Li2TaSbO6 (R3), -1.2% biaxial strain in the (11-20) plane by SevenNet-0 (machine-learned potential) -> volume per atom 10.6 A^3/atom
cubic NbC by GGA-PBE -> a 4.483 angstrom, calculated density 7.736 g/cm^3, mean NN distance 2.241 angstrom; vs observed: a = 4.477 Å (rock salt), density 7780 kg/m³ (298 K)